DFT results

crystal	system	theory	remark	log10 of the relative uptake rate on Ru(0001) versus SiOCH at 250 °C	log10 of the relative uptake rate on Ru(0001) versus SiOCH at 350 °C
Ru(0001) (bare) versus SiOCH, represented by methylated amorphous SiO$_2$ with 2.8 Si–CH$_3$ and 1.4 OH per nm²	initial uptake of (2,4-dimethylpentadienyl)(ethylcyclopentadienyl)ruthenium after the inhibitor acetylacetone (enol) (100 Pa; a full layer wherever it stays), partial pressure of the precursor: 10 Pa	transition-state theory on r2SCAN+rVV10 (no better than guessing on published processes)	this method missed its lab check on sticking probabilities; first steps on ideal surfaces, not a film's selectivity; one patch of a glass that a learned potential made; the slab may have a lower form; this approach missed its lab check on selectivity; uptake on Ru(0001) may be too high; uptake on SiOCH may be too low	0.2	-0.3